{"compound": "FeNiB2", "space_group": "Amm2", "system": "(010)-oriented surface, d_slab = 4.4 Å", "method": "DFT-PBE", "density of states within about 0.2 eV of the Fermi level [states/eV per atom]": 0.752, "spin polarisation near the Fermi level [%]": -24.49, "largest spin moment on one atom [μB]": 2.142}
{"compound": "antifluorite sodium sulfide", "space_group": "Fm-3m", "system": "neutral V_Na defect, S-rich limit, 48-atom supercell", "method": "PBE+D3(BJ)", "remark": "doubtful: it includes the strain energy of another functional's geometry", "formation energy [eV]": 1.42}
{"compound": "rubidium trisulfide", "space_group": "Cmc2_1", "system": "(100)-oriented surface, d_slab = 3.7 Å", "method": "DFT-PBE", "ionization potential [eV]": 4.49}
{"compound": "ordered Mg0.5Zn0.5Te", "space_group": "R3m", "system": "(11-20)-oriented surface, d_slab = 4.4 Å", "method": "HSE06@PBE", "calculated smallest direct gap [eV]": 3.410}
{"compound": "IrNiSi2", "space_group": "Pmc21", "system": "(010) surface, 11.9 Å film", "method": "DFT-r2SCAN", "density of states within about 0.2 eV of the Fermi level [states/eV per atom]": 0.311}
{"compound": "HfZr2Se6", "space_group": "R-3", "method": "PET-MAD-S 1.6+D3(BJ) (machine-learned potential)", "volume [Å³ per atom]": 25.2}
{"compound": "GaAlN2", "space_group": "Cm", "system": "neutral Ga vacancy (site 1 of 3), 36-atom cell, from the pure elements", "method": "r²SCAN+D3(BJ)-ATM", "remark": "doubtful: it includes the strain energy of another functional's geometry", "formation energy [eV]": 7.66}
{"compound": "Cs2Pb2Cl3I3", "space_group": "Pmmm", "method": "DFT-PBEsol", "hole mass (harmonic mean over directions) [m_e]": 0.153}
{"compound": "MgCdZnO3", "space_group": "P3m1", "system": "(11-20)-oriented surface, d_slab = 7.8 Å", "method": "DFT-PBE", "electron affinity [eV]": 4.73}
{"compound": "TiSb2", "space_group": "I4/mcm", "system": "(101) surface, 4.4 Å film", "method": "DFT-PBE", "density of states within about 0.2 eV of the Fermi level [states/eV per atom]": 0.989}
{"compound": "fct CoPt", "system": "(110)-oriented surface, d_slab = 7.5 Å", "method": "DFT-PBEsol", "work function [eV]": 5.20}
{"compound": "titanium nitride", "system": "(001)-oriented surface, d_slab = 8.5 Å", "method": "AM05", "density of states within about 0.2 eV of the Fermi level [states/eV per atom]": 0.553}
{"compound": "HfSnO4", "space_group": "Cmmm", "system": "neutral V_O defect (next to 2 Hf and 1 Sn), supercell size: 24 atoms", "method": "DFT-PBEsol", "mean outward shift of the defect site's first shell of neighbours [Å]": -0.118, "largest shift of a host atom [Å]": 0.657}
{"compound": "Zn2HfSnO6", "space_group": "P2_1/c", "method": "DFT-r2SCAN", "calculated smallest direct gap [eV]": 3.186}
{"compound": "CsCl-type BeCo", "system": "As_Be defect, 1-in-16 replacement", "method": "DFT-PBEsol", "density of states within about 0.4 eV of the Fermi level [states/eV per atom]": 0.901, "spin polarisation near the Fermi level [%]": -24.68, "largest spin moment on one atom [μB]": 0.298}
{"compound": "Pb2Be2MgS5", "space_group": "C2/m", "system": "(100)-oriented surface, d_slab = 19.3 Å", "method": "DFT-PBEsol", "remark": "doubtful: it includes the strain energy of another functional's geometry", "surface energy [J/m²]": 0.18}